With r2SCAN+rVV10, we obtain for a surface Si atom (bonded to 3 N, and to Cl of the adsorbate; 0.3 Å below the adsorbate-free surface's top heavy atom) beside intact adsorbed HCl on pristine β-Si$_{3}$N$_{4}$(0001) (surface concentration Γ = 0.67 nm⁻²) (remark: the surface is metastable, as it has a lower form; at best metastable, as a reacted form is lower) a shortest Si-N bond distance of 1.61 Å, a length of the longest silicon–nitrogen bond of 1.78 Å and a surface–adsorbate Si–Cl bond length of 2.35 Å.